Crystal & Symmetry & Case & Method & Remark & Result \\
\hline
NiNb2O6 (nickel(II) niobate) & P321, trigonal & - & r2SCAN+U and HSE06 & signs depend on the cell's orientation & piezoelectric stress constant (e11) 0.03 C/m2; piezoelectric stress constant (e14) 0.95 C/m2 \\
La6Mg23Sb & Fm-3m, cubic & Sb 3d core level, reference: antimony, in space group 166 & DFT (r2SCAN) & - & E_B referred to the Fermi level 527.08 eV; core-level binding energy shift -1.12 eV; initial-state shift -1.29 eV; final-state part of the XPS binding energy shift 0.17 eV \\